r2SCAN run on Zn₂GeAs₃ in No. 9 finished: average QTAIM charge of Zn = 0.53 e, average QTAIM charge of Ge = 0.50 e, average QTAIM charge of As = -0.52 e
r2SCAN run on La2NCl in R-3m finished: lanthanum 5d density of states at the Fermi energy per eV per lanthanum atom = 0.38, lanthanum 4f density of states at the Fermi energy per eV per lanthanum atom = 0.081, nitrogen 2p density of states at the Fermi energy per eV per nitrogen atom = 0.023, chlorine 3p density of states at the Fermi energy per eV per chlorine atom = 0.022
r²SCAN+rVV10 run on GaAg₂BaTe₄ in No. 121 finished: plasma energy = 1.96 eV, rms Fermi velocity ⟨v_F²⟩^(1/2) = 3.20 ×10⁵ m/s, ρλ = 48.1 ×10⁻¹⁶ Ω m², smallest intraband plasma frequency = 1.47 eV, maximum plasma frequency = 2.16 eV, product of resistivity and electron mean free path along the most favourable axis = 40.9 ×10⁻¹⁶ Ω m²
r2SCAN run on Co₄UB in No. 191 finished: intensity reflection coefficient at 450 nm = 59 %, intensity reflection coefficient at 550 nm = 59 %, intensity reflection coefficient at 633 nm = 61 %, intensity reflection coefficient at 650 nm = 60 %